1. AgZn₃ (001) in Pmmn: r²SCAN specific surface energy 0.80 J/m²
2. Zr₃Ni₂CuSn₃ (101̄1) in P3m1, spin-restricted: r²SCAN specific surface energy 1.74 J/m²
3. Nb₆AlSn (111) in Pm3̄: GGA-PBEsol specific surface energy 2.12 J/m²
4. PbNi2V2O8 in I41cd, (101) surface: r2SCAN+U (remark: may be polar) specific surface energy 0.90 J/m²
5. Nb₆Si₅ (121) in Ibam: r²SCAN specific surface energy 2.14 J/m²
6. CaGa2O4 in Pnma, (130) surface: r²SCAN specific surface energy 1.02 J/m²
7. Nb₁₉Ge₅ (011) in Pmmm: r²SCAN specific surface energy 2.25 J/m²
8. Cd₃Te₂S (213̄0) in P31m: r²SCAN specific surface energy 0.26 J/m²